monoclinic ZnLa$_{3}$SrLiSb$_{2}$O$_{12}$ in No. 7, (11-1)-oriented surface by r²SCAN (remark: may be polar) → γ$_{surf}$ 1.37 J/m^2
monoclinic MoErO$_{4}$Cl in No. 12 by r²SCAN+rVV10 → bulk modulus B$_{0}$ 86 GPa